Simulation summary

P-doped ZnTe (F-43m, 5.6×10²⁰ cm⁻³, 3.12% of Te sites substituted), periodic array of neutral dopants, at the undoped r2SCAN+rVV10 lattice, no spin-orbit coupling | LAK on r2SCAN geometries (remark: not checked against measurements) | Fermi energy measured down from the top of the valence band in the dopant-free host with as many holes and a uniform neutralizing background 0.161 eV
Zn-doped AlAs (F-43m, 3.4×10²⁰ cm⁻³, 1.56% of Al sites substituted), periodic array of neutral dopants, at the undoped r2SCAN lattice, no spin-orbit coupling | DFT (r2SCAN) (remark: not checked against measurements) | hole Fermi energy E_v − E_F of the undoped host at equal hole density in the rigid-band approximation 0.090 eV | density of states at E_F with the host bands unperturbed and E_F shifted to give the same hole concentration 5.6e+21 per eV per cm³
Na-doped ZnSe (F-43m, 3.4×10²⁰ cm⁻³, 1.56% of Zn sites substituted), periodic array of neutral dopants, at the undoped r2SCAN lattice, no spin-orbit coupling | DFT (r2SCAN) (remark: not checked against measurements) | Fermi energy measured down from the top of the valence band in the dopant-free host with as many holes and a uniform neutralizing background 0.091 eV